| formula | symmetry | case | method | remark | result |
|---|---|---|---|---|---|
| rhombohedral Pt3Ru2 | R-3m, rhombohedral | - | HSE06 hybrid DFT | - | formation enthalpy -0.02 eV per atom |
| monoclinic O3PdSr | C2/m, monoclinic | under biaxial strain of -1% in the (010) plane | HSE06 hybrid DFT | - | calculated Eg 3.15 eV |
| zinc blende aluminum monophosphide | F-43m, cubic | under biaxial strain of +1.5% in the (111) plane | PET-OMAD-S (machine-learned potential) | - | strain energy 4.979 meV/atom; average in-plane stress (σxx + σyy)/2 (tensile > 0) 2.550 GPa |
| orthorhombic Al4CuIr2Ni | C222, orthorhombic | - | r2SCAN meta-GGA | without LO-TO splitting | ω_max(Γ) 512 cm⁻¹ |
| tetragonal Ag5Nb | P4/mmm, tetragonal | - | HSE06 hybrid DFT | - | formation enthalpy 0.13 eV per atom |
| tetragonal H4PdSr2 | I4/mmm, tetragonal | - | TPSS | - | calculated Eg 0.88 eV |
| rhombohedral Br6K2RbSc | R3, rhombohedral | - | r2SCAN+SOC | doubtful | mh* (harmonic average over directions) 8.925 m₀ |
| trigonal Hf2N3Y | P-3m1, trigonal | - | DFT (PBEsol) | doubtful: two programs disagree under PBEsol | formation enthalpy -1.91 eV per atom |
| tetragonal Cl6IrKRb2 | I4/m, tetragonal | - | HSE06 hybrid DFT | - | CBM effective mass 0.93 m₀ |
| MgFeO4 | Pnc2 | on the lattice of MgRuO4 | r2SCAN meta-GGA | - | max. atomic spin moment ms 2.206 Bohr magnetons |
| tetragonal MoTa2W2 | I4mm, tetragonal | - | HSE06 hybrid DFT | - | DOS within ~0.2 eV of EF 0.462 states/eV per atom; G_VRH 100.8 GPa; aggregate Young's modulus Y (VRH) 268.9 GPa; elastic modulus C11 456.6 GPa; elastic modulus C12 181.6 GPa; elastic modulus C13 175.9 GPa |
| AgRhS2 | R3m | - | SCAN | - | energy difference ΔE with respect to the R-3m phase 49.95 meV/atom |
| orthorhombic indium orthoarsenate (InAsO4) | C2221, orthorhombic | - | r2SCAN+D3(BJ)-ATM | - | CBM effective mass 0.37 m₀ |
| rhombohedral Cd3MgSSe3 | R3m, rhombohedral | - | WC | - | volume per atom 27.0 Å³/atom |
| monoclinic GaNaSTe | Cc, monoclinic | - | r2SCAN+SOC | - | volume per atom 27.7 Å³/atom |
| ZrTaRu2 | P4/mmm | - | LDA (VWN) | - | DOS within ~0.2 eV of EF 0.872 states/eV per atom; average Fermi velocity 3.223 10⁵ m/s |
| monoclinic AgCuIn | Cc, monoclinic | - | MS0 | - | volume per atom 16.8 Å³/atom |
| orthorhombic GeSiTiW | Pmm2, orthorhombic | - | vdW-DF-cx | - | DOS within ~0.2 eV of EF 0.411 states/eV per atom |
| rhombohedral H2HfSe | R-3m, rhombohedral | - | r2SCAN+rVV10 | - | volume per atom 12.7 Å³/atom |
| monoclinic BaBeO4Si | Cm, monoclinic | - | DFT (PBEsol) | - | ε(0) 9.8 |
| tetragonal MoNZr | P4/nmm, tetragonal | at 8 GPa | DFT (PBEsol) | without LO-TO splitting | ω_max(Γ) 594 cm⁻¹ |
| GaAlNP | Cc | - | DFT (PBEsol) | - | calculated Eg 1.59 eV |
| rhombohedral Al2NP | R3m, rhombohedral | - | r2SCAN meta-GGA | - | cell length a 3.458 angstrom; lattice parameter c 17.36 angstrom; ρ 2.742 g/cm^3; average nearest-neighbor distance ⟨dNN⟩ 2.025 angstrom; shortest N–X distance (X in the first shell) 1.896 angstrom; maximum first-shell N–neighbour separation r_max 2.065 angstrom |
| trigonal CdF6RbY | P312, trigonal | - | BEEF-vdW | - | volume per atom 21.1 Å³/atom |
| TiNi2Al3 | P4/mmm | - | sX-LDA | - | calculated Eg 0.00 eV |
| orthorhombic TaZnZr | Imma, orthorhombic | constrained to the ZrTaAl lattice | HSE06 hybrid DFT | - | DOS within ~0.2 eV of EF 0.710 states/eV per atom |
| zinc-blende SiGe | F-43m | at 6 GPa | DFT (PBEsol) | - | volume per atom 19.9 Å³/atom |
| tetragonal GaMoNbSc | P4mm, tetragonal | under biaxial strain of -0.5% in the (110) plane | HISS | - | DOS within ~0.2 eV of EF 0.446 states/eV per atom; average Fermi velocity 4.490 10⁵ m/s; strain energy 0.304 meV/atom; average in-plane stress (σxx + σyy)/2 (tensile > 0) -0.696 GPa |
| Li4Cl3Br | Pm-3m | +2.4% biaxial strain in the (001) plane | PET-OMat-S (machine-learned potential) | without LO-TO splitting | ω_max(Γ) 316 cm⁻¹ |
| tetragonal GeO4Ti | I-4m2, tetragonal | superlattice with 1/1 periodicity | r2SCAN meta-GGA | - | ρ 4.627 g/cm^3; average nearest-neighbor distance ⟨dNN⟩ 1.897 angstrom; cell length a 3.709 angstrom; lattice parameter c 9.628 angstrom; average nearest-neighbor distance around Ti (CN = 6) 1.954 angstrom; average nearest-neighbor distance around Ge (CN = 6) 1.894 angstrom |
| trigonal BaLu2O3 | P-3m1, trigonal | - | DFT (PBEsol) | - | volume per atom 14.8 Å³/atom |
| orthorhombic BaCa2I8Sr | Immm, orthorhombic | - | optB88-vdW | - | CBM effective mass 0.45 m₀ |